At the WC level, Ga1 In1 O6 Zn3 (R3m, No. 160) (12 GPa) shows a hole effective mass (harmonic mean over directions) of 1.006 mₑ. At the PBE+D3(BJ) level, Mo3 S4 Se4 W1 (P3m1, No. 156) (shear strain of +1.8% between the [112̄0] and [11̄00] directions) (remark: doubtful: the gap is so narrow that the bands may be inverted) shows a hole effective mass (harmonic mean over directions) of 1.182 mₑ. At the r²SCAN+rVV10 level, SnO (Cmce) shows a hole effective mass (harmonic mean over directions) of 0.729 mₑ. According to GLLB-SC, Cd2 Se2 Te1 Zn1 (P3m1, No. 156) has a hole effective mass (harmonic mean over directions) of 0.218 mₑ. According to PBE+D3(BJ), Ga1 In3 S1 Se3 (P3m1, No. 156) (+0.5% isotropic strain within the (0001) plane) has a hole effective mass (harmonic mean over directions) of 0.128 mₑ, an energy relative to the unstrained structure of 0.349 meV atom⁻¹ and an average in-plane stress (σxx + σyy)/2 (tensile > 0) of 0.432 GPa. According to DFT (PBE), C1 Cd1 Se1 Zr1 (P3m1, No. 156) (remark: doubtful) has a hole effective mass (harmonic mean over directions) of 0.801 mₑ. At the DFT (r2SCAN) level, Al1 As3 In2 (C222₁, No. 20) shows a hole effective mass (harmonic mean over directions) of 0.204 mₑ. According to DFT (PBEsol), Pb3 Se2 Te1 (P6̄m2, No. 187) has a hole effective mass (harmonic mean over directions) of 0.233 mₑ. According to GFN1-xTB (tight binding), Mo4 S7 Se1 (P3m1, No. 156) (-0.5% isotropic strain within the (0001) plane) (remark: doubtful: it relaxed to a cell whose proportions differ from the given one's by over 8%) has a hole effective mass (harmonic mean over directions) of 1.099 mₑ, an energy relative to the unstrained structure of 0.493 meV atom⁻¹ and an average in-plane stress (σxx + σyy)/2 (tensile > 0) of -0.907 GPa. At the vdW-DF-C09 level, As3 Ga5 P2 (I4̄m2, No. 119) (uniaxial strain ∥ [100]: -1%) shows a hole effective mass (harmonic mean over directions) of 0.103 mₑ. According to DFT (r2SCAN), Ge2Bi2Te5 (Cm) (remark: doubtful: the gap is so narrow that the bands may be inverted) has a hole effective mass (harmonic mean over directions) of 0.411 mₑ. At the PBE+D3(BJ) level, Ga1 In1 S2 (P6̄m2, No. 187) shows a hole effective mass (harmonic mean over directions) of 0.345 mₑ, a modulus of rigidity (Hill average) of 18.34 GPa, a Young's modulus (Voigt–Reuss–Hill average) of 46.08 GPa, an elastic stiffness coefficient c11 of 88.07 GPa and an elastic stiffness coefficient c12 of 26.88 GPa. According to DFT (PBEsol), Hf1 O8 Sn3 (P2/m, No. 10) (+2.4% isotropic strain within the (001) plane) has a hole effective mass (harmonic mean over directions) of 1.734 mₑ, an energy relative to the unstrained structure of 11.37 meV atom⁻¹ and an average in-plane stress (σxx + σyy)/2 (tensile > 0) of 6.274 GPa. At the DFT (LDA) level, O6 Sc1 Sr2 Ta1 (P4/mmm, No. 123) (remark: doubtful) shows a hole effective mass (harmonic mean over directions) of 1.380 mₑ. According to DFT (PBE), Al4 N7 Y3 (C2/m, No. 12) has a hole effective mass (harmonic mean over directions) of 0.607 mₑ. At the DFT (LDA) level, Al2AsSb (Pmm2) shows a hole effective mass (harmonic mean over directions) of 0.188 mₑ. At the DFT (PBEsol) level, Al2 Ga1 In1 P4 (R3m, No. 160) (uniaxial strain ∥ [0001]: +0.75%) shows a hole effective mass (harmonic mean over directions) of 0.343 mₑ, an energy relative to the unstrained structure of 0.501 meV atom⁻¹ and a σ_uniaxial (tensile > 0) of 1.042 GPa. According to DFT (PBEsol), Al1 Ga1 Mg1 O4 (R3m, No. 160) has a hole effective mass (harmonic mean over directions) of 1.016 mₑ. At the DFT (r2SCAN) level, a sheet of Hf3 Se8 Zr1 shows a hole effective mass (harmonic mean over directions) of 0.200 mₑ. According to DFT (PBE), Al2 La1 Lu1 O6 (P3̄m1, No. 164) has a hole effective mass (harmonic mean over directions) of 1.786 mₑ. At the DFT (LDA) level, Al1 Ga7 N8 (Cm, No. 8) (uniaxial strain ∥ [010]: -1.5%) shows a hole effective mass (harmonic mean over directions) of 0.454 mₑ. At the DFT (PBE) level, In1 N3 Sc1 Y1 (P3m1, No. 156) (shear strain of +3% between the [112̄0] and [11̄00] directions) shows a hole effective mass (harmonic mean over directions) of 0.456 mₑ, an energy relative to the unstrained structure of 4.103 meV atom⁻¹ and a shear stress σs of 3.381 GPa. At the PBE+D3(BJ) level, Ga4 Se3 Te1 (P3m1, No. 156) (uniaxial strain ∥ [0001]: +1%) shows a hole effective mass (harmonic mean over directions) of 0.169 mₑ. According to PBE+D3(BJ), Mo2SSe3 (P3m1) has a hole effective mass (harmonic mean over directions) of 0.887 mₑ. According to DFT (PBE), Al1 Ga1 In1 P3 (P3m1, No. 156) (+2% isotropic strain within the (0001) plane) has a hole effective mass (harmonic mean over directions) of 0.228 mₑ. According to DFT (PBEsol), Ti2Si3C5 (P3m1) (-0.5% uniaxial strain along [0001]) (remark: doubtful) has a hole effective mass (harmonic mean over directions) of 1.784 mₑ. According to DFT (PBE), Ag3 Br1 Cl2 (I4/mmm, No. 139) has a hole effective mass (harmonic mean over directions) of 0.589 mₑ, a modulus of rigidity (Hill average) of 6.61 GPa, a Young's modulus (Voigt–Reuss–Hill average) of 18.80 GPa, an elastic stiffness coefficient c11 of 48.54 GPa and an elastic stiffness coefficient c12 of 41.85 GPa. At the MS2 level, Hf2 O8 Pb1 Si1 (P2, No. 3) (remark: doubtful) shows a hole effective mass (harmonic mean over directions) of 1.802 mₑ. According to DFT (PBE), Al4 Mg3 N8 Zn3 (C2, No. 5) (remark: doubtful) has a hole effective mass (harmonic mean over directions) of 1.119 mₑ. At the DFT (PBEsol) level, Al1 N3 Sc2 (P3̄m1, No. 164) shows a hole effective mass (harmonic mean over directions) of 0.426 mₑ. At the PBE+D3(BJ) level, Br6 Cd1 Sn1 (R3, No. 146) (remark: doubtful) shows a hole effective mass (harmonic mean over directions) of 1.352 mₑ. At the DFT (PBE) level, S4 Se1 Zn5 (R3m, No. 160) (uniaxial strain ∥ [112̄0]: -2.25%) shows a hole effective mass (harmonic mean over directions) of 0.397 mₑ, an energy relative to the unstrained structure of 3.049 meV atom⁻¹ and a σ_uniaxial (tensile > 0) of -2.004 GPa.